Computed values

With BEEF-vdW, we obtain for KY(TeO3)2 (Pnma) a formation energy of -1.9 eV per atom. Measurements on CdGeP2 (I-42d) find a formation enthalpy of -97.2 kJ/mol. With revPBE, we obtain for chalcopyrite CdGeP2 (I-42d) a formation energy of -0.1 eV per atom. With r2SCAN+D3, we obtain for K2NiF4-type O4RuSr2 a formation energy of -2.4 eV per atom. Calculations on InKSe2 (C2/c, No. 15) with r2SCAN+D3 yield a formation energy of -1.1 eV per atom.